Calculated properties

the reaction cyclo[C(CCH)CHCHCHCHCH]* → cyclo[C(CCH)CCHCHCHCH]* + H* on Mo(110) precovered with 10.7 O per nm², 1.12 nm² cell | optB88-vdW//rev-vdW-DF2 (remark: the same calculation in rev-vdW-DF2 missed its lab check on clean surfaces' barriers; the layer rearranges into a higher form than its reference, and a lower one may exist; the layer rearranges into a lower form than its reference; the layer has a lower arrangement that the search missed) | transition-state energy relative to the separately adsorbed products: 1.05 eV